With r2SCAN, we obtain for Cr2Mo5 in C2/m a Debye temperature from elastic constants of 479.1 K. Calculations on BTe3O3F15 in P63/m (-1.5% biaxial strain in the (0001) plane) with TPSSh yield a calculated min. direct gap of 5.817 eV. With LAK, we obtain for SnAlFe in I4mm, tetragonal (+1.5% biaxial strain in the (001) plane) a D(E) averaged from about 0.2 eV below to about 0.2 eV above EF of 0.521 states/eV per atom, a mean carrier speed at the Fermi energy of 6.132 10⁵ m/s, a spin polarization near EF of -23.18 % and a maximum site-projected spin moment of 2.699 μB. Calculations on MAX-phase GaTa2C (+2.25% uniaxial strain along [1-100]) with r2SCAN yield a D(E) averaged from about 0.2 eV below to about 0.2 eV above EF of 0.384 states/eV per atom, an E_strained − E_unstrained of 5.671 meV atom⁻¹ and a tension-positive uniaxial stress of 5.358 GPa. With PET-MAD-S 1.6 (machine-learned potential), we obtain for Ag3Nb5 in Cmm2, orthorhombic a mean atomic volume of 18 Å3/atom. Calculations on Ba4NiBiO8 in Cmmm with r2SCAN yield a D_calc of 6.997 g/cc, an average nearest-neighbor distance of 2.205 Å, a unit cell dimension a of 5.818 Å, a b-axis lattice constant of 13.29 Å, a cell length c of 5.801 Å and a ⟨dNN⟩ (Bi site, 6-fold coordination) of 2.144 Å. With LDA, we obtain for Mg2Ge2P3As in C2, monoclinic a mean atomic volume of 22 Å3/atom. With mBJ, we obtain for YGe3O6H3 in R3m, rhombohedral (on the lattice of ScGe3O6H3) an electron band mass of 0.90 m₀. Calculations on WZr6 in R-3, rhombohedral with PBEsol yield a mean atomic volume of 21 Å3/atom. Calculations on PtVSe2Te2 in P3m1, trigonal with rev-vdW-DF2 yield a D(E) averaged from about 0.2 eV below to about 0.2 eV above EF of 0.537 states/eV per atom, a spin polarization near EF of 68.32 % and a maximum site-projected spin moment of 1.539 μB. Calculations on Nb3TiB2Sn2 in P3m1, trigonal with r2SCAN yield a D_calc of 7.472 g/cc, an average nearest-neighbor distance of 2.424 Å, a unit cell dimension a of 3.272 Å, a cell length c of 14.04 Å and a ⟨dNN⟩ (B site, 6-fold coordination) of 2.246 Å. With HSE12, we obtain for B1 ScN (+1.5% biaxial strain in the (110) plane, other dimensions held) a calculated min. direct gap of 2.335 eV, an E_strained − E_unstrained of 8.366 meV atom⁻¹ and an average in-plane stress (tensile positive) of 7.887 GPa. Experimentally, unstrained ScN (rock-salt, Fm-3m) has a smallest direct gap of 2.1 eV. Calculations on CuCoTi2 in I4/mmm, tetragonal with PBEsol yield a net spin moment of 0.1 μB/atom. With HSE06, we obtain for Li2HAsS4 in P1, triclinic (on the lattice of Li2HPS4) an electron band mass of 0.97 m₀. With HSE06, we obtain for MgCaPH in R-3m, rhombohedral a calculated energy gap of 2.0 eV. Calculations on CoCsCl3 in P63/mmc, hexagonal (+2.25% biaxial strain in the (0001) plane, other dimensions held) with r2SCAN yield a net spin moment of 0.6 μB/atom. With SCAN+rVV10, we obtain for TiW2AlC2 in P63/mmc a D(E) averaged from about 0.4 eV below to about 0.4 eV above EF of 0.408 states/eV per atom. With Stillinger-Weber (force field), we obtain for Cd6Zn4SeSTe8 in P1, triclinic (+1% biaxial strain in the (001) plane, other dimensions held) an E_strained − E_unstrained of 2.147 meV atom⁻¹ and an average in-plane stress (tensile positive) of 1.129 GPa. Calculations on HgPb4S4Te in I4/m, tetragonal with mBEEF (remark: doubtful: it includes the strain energy of another functional's geometry) yield a ΔEf of -0.4 eV atom⁻¹. Calculations on Ge2H4O2SSe in Pc, monoclinic (at 2 GPa) with PET-OMAD-S+D3(BJ) (machine-learned potential) yield a mean atomic volume of 12 Å3/atom. With MS-B86bl, we obtain for AlPt2CaSi in P4/nmm, tetragonal a ΔEf of -1.0 eV atom⁻¹. With r2SCAN+D3(BJ), we obtain for C2H6Cl5SeTa in Cmc21, orthorhombic a mean atomic volume of 17 Å3/atom. Calculations on VSb3Se8 in R-3m with r2SCAN+rVV10 yield a calculated energy gap of 0.0 eV. With PBEsol, we obtain for Al4ScCa in Pmma, orthorhombic a ΔEf of -0.4 eV atom⁻¹. Calculations on Zr2Al4C5 in R-3m, rhombohedral (+1.5% uniaxial strain along [1-100]) with PBEsol yield a D(E) averaged from about 0.4 eV below to about 0.4 eV above EF of 0.175 states/eV per atom, an E_strained − E_unstrained of 2.673 meV atom⁻¹ and a tension-positive uniaxial stress of 4.855 GPa. With MACE-MPA-0 (machine-learned potential), we obtain for Sn5Se6 in C2/m, monoclinic (remark: without LO-TO splitting) a highest optical phonon frequency at Γ of 147 cm^-1. With r2SCAN, we obtain for CuSrBaP2 in Cmc21, orthorhombic (+2% biaxial strain in the (001) plane) a mean atomic volume of 28 Å3/atom. Calculations on Mn5PtCoFe in Pmm2, orthorhombic with PET-OMat-S (machine-learned potential) yield a mean atomic volume of 12 Å3/atom. Calculations on Pb2RhHf6 in P-62m, hexagonal with r2SCAN yield a mean atomic volume of 22 Å3/atom. With SevenNet-l3i5 (machine-learned potential), we obtain for Be4NaP3 in R-3m, rhombohedral a G_Hill of 42.64 GPa, a polycrystalline Young's modulus (Hill) of 109.9 GPa, a C11 of 177.4 GPa, a C12 of 68.85 GPa, a C13 of 40.02 GPa and a C33 of 140.1 GPa. With GW (G₀W₀@r2SCAN), we obtain for K6H4ClF in C2/m a calculated energy gap of 6.3 eV. With r2SCAN, we obtain for AgPtCuAl5 in P4mm a mean atomic volume of 15 Å3/atom.